DFT results

amorphous SiO<sub>2</sub> with a surface Si-CH<sub>3</sub> density of 4.1 nm⁻², Hf atom (bonded to 4 F, and to 2 O of the surface) of intact adsorbed HfF4, areal coverage of 0.69 per square nanometer; r2SCAN on r2SCAN+rVV10 geometries (remark: one small patch, and a learned potential made the glass); Bader charge of Hf (ground state) 2.72 e; Bader charge of Hf (with the core hole, counting its charge) 2.98 e; adsorbate's gain of Bader electrons with the core hole (which overstates the charge transfer) 0.17
chlorinated monoclinic HfO2(-111), with 2.3 terminal Cl and 6.9 bridging Cl per nm², surface Hf atom (bonded to 6 O and Cl; 2.9 Å below the surface's top heavy atom; one of 3 alike); r2SCAN on r2SCAN+rVV10 geometries; Bader charge of Hf (ground state) 2.62 e; Bader charge of Hf (with the core hole, counting its charge) 2.73 e
HfZrO4 (Pc), C on O's site next to a vacancy of O, polar orthorhombic phase, Hf and Zr in alternate (001) planes, charge -2, on the O site with 2 Hf at 2.13 to 2.25 Å and 2 Zr at 2.13 to 2.26 Å and the O site with 2 Hf at 2.12 to 2.24 Å and 2 Zr at 2.15 to 2.26 Å; DFT (r2SCAN); Bader charge of Hf (one atom 3.0 Å from the defect's centre, the lower in value of 2 sorts there) 2.04 e; Bader charge of Hf (one atom 3.0 Å from the defect's centre, the higher in value of 2 sorts there) 2.54 e; Bader charge of Hf (mean over 2 atoms 3.1 Å from the defect's centre) 2.50 e; Bader charge of O (one atom 3.1 Å from the defect's centre) -1.33 e; Bader charge of O (one atom 3.2 Å from the defect's centre) -1.34 e; Bader charge of O (one atom 3.7 Å from the defect's centre) -1.37 e
β-Si3N4(0001) with 6.0 NH2 and 6.0 NH per nm², Hf atom (in F5H5HfN3W; bonded to 3 N and F, and to 3 N of the surface) of the adsorbed product of the step Hf-N-H* + WF6 → Hf-N-WF5* + HF (earlier: HfCl4 binds at N-H and loses Cl as HCl, then NH3 replaces the grafted group's Cl with NH2, releasing HCl (three times)), coverage 0.67 per nm²; r2SCAN on r2SCAN+rVV10 geometries (remark: the product may have lower forms); Bader charge of Hf (ground state) 2.52 e; Bader charge of Hf (with the core hole, counting its charge) 2.56 e; adsorbate's gain of Bader electrons with the core hole (which overstates the charge transfer) 0.47
TaN–monoclinic HfO<sub>2</sub>–TaN junction with all three layers (001)-oriented, Hf atom (bonded to 7 O at 2.00 to 2.38 Å; 5.2 Å into the monoclinic HfO2(001) from the electrode's outer plane) in a stack; DFT (r2SCAN) (remark: one small model of the interface; the stack has a lower, rebuilt form); Bader charge of Hf (ground state) 2.73 e